Zr6Ni16Si7 (Fm-3m): theory against experiment

Lattice constant a: expt.: 11.423 Å (Mg6Cu16Si7 type); 11.464 Å (Th6Mn23 type (G phase)); 11.47 Å (G phase, Mg6Mn23 type) | calculated: DFT (PBE) 11.45 Å